{"compound": "Fm-3m YSe(100) on Fm-3m Li2Se(110)", "method": "r2SCAN+rVV10 with HSE06 band edges", "remark": "this method failed a lab check: a barrier's change between two metals on one substrate", "ΦBn [eV]": 0.630, "ΦBp [eV]": 3.05}
{"compound": "face-centered cubic Au (110)/tetragonal AcOBr (001) junction, coincidence cell 2", "method": "r2SCAN+rVV10", "remark": "this method failed a lab check: work of separation", "ideal work of separation (W_sep) [J/m^2]": 0.483}
{"compound": "AlSb (110)–Sb interface", "method": "r2SCAN", "energy per unit interface area [J/m^2]": 0.487}
{"compound": "rhombohedral Y2C (10-14)/tetragonal CdSnAs2 (110) junction", "method": "r2SCAN+rVV10", "closest atomic contact across the interface [angstrom]": 2.02, "interfacial dipole shift [eV]": -1.71}